Simulation summary

BaCaZn in P4/nmm, (110) surface, 5.4 Å film
functional: HSE06
electronic density of states near the Fermi level (within about 0.2 eV): 0.866 states/eV per atom

V4N2PAs in P-6m2
functional: PBEsol
electronic density of states near the Fermi level (within about 0.2 eV): 0.661 states/eV per atom
isotropic shear modulus μ (Hill approximation): 109.0 GPa
VRH Young's modulus: 282.9 GPa
elastic stiffness coefficient c11: 353.2 GPa
elastic stiffness coefficient c12: 146.9 GPa
elastic stiffness coefficient c13: 181.1 GPa